Calculated properties

r²SCAN gives the Ir-Co-Ni compound Ir$_2$Co$_3$Ni$_3$ (Pmn2$_1$) (2 + 2 superlattice) a mean nearest-neighbour (NN) distance of nickel for a coordination number of 12 of 2.549 angstrom.